Simulation summary

Na5AgO4 (C2/m) was studied in r²SCAN, where its bulk modulus K equals 57 GPa. As2Se3 (C2/m) was studied in r2SCAN+rVV10, where its bulk modulus K equals 28 GPa. Experiment gives As2Se3 (amorphous) a bulk modulus of 14 GPa. ZrTa$_{3}$N$_{6}$ (P2$_{1}$/m) was studied in r²SCAN, where its bulk modulus K equals 324 GPa. Within r²SCAN, ThCN (C2/m) is found to have a bulk modulus K of 106 GPa. Pr$_{3}$CoO$_{6}$ (Cmc2$_{1}$) was studied in r2SCAN+U, where its bulk modulus K equals 126 GPa. Within r2SCAN+rVV10, BaCaMgP$_{2}$ (Cmc2$_{1}$) is found to have a bulk modulus K of 49 GPa. As$_{2}$TeSe$_{2}$ (C2/m) was studied in r2SCAN+rVV10, where its bulk modulus K equals 27 GPa. MgCoGa (Imma) was studied in r²SCAN, where its bulk modulus K equals 104 GPa. Li$_{3}$Pd$_{2}$H$_{4}$ (I4/mmm) was studied in r²SCAN, where its bulk modulus K equals 79 GPa. Within r²SCAN, ErTaO4 (P2/c) is found to have a bulk modulus K of 163 GPa. Within r²SCAN, gadolinium ruthenate (Fd-3m) is found to have a bulk modulus K of 206 GPa. AgCdInPo$_{3}$ (Cm) was studied in r2SCAN+rVV10, where its bulk modulus K equals 38 GPa.